Simulation summary

Q: What does DFT (r2SCAN) give for interstitial O in non-crystalline In-Ga oxide of metal ratio In:Ga = 1:5 (charge -1, with O bonded to Ga at 1.90 Å, In at 2.12 Å) (remark: a learned potential made the glass; a lower form of another sort isn't counted)?
A: The net Bader charge of that oxygen atom is -0.87 e.

Task: estimate the DFT (r2SCAN) result for O at an interstitial site in amorphous InGaZnO<sub>4</sub> formed by cooling at 270 K/ps (charge -1, with O bonded to Ga at 1.84 Å, In at 2.19 Å) (remark: a learned potential made the glass; a lower form of another sort isn't counted).
Answer: net Bader charge of that oxygen atom -0.89 e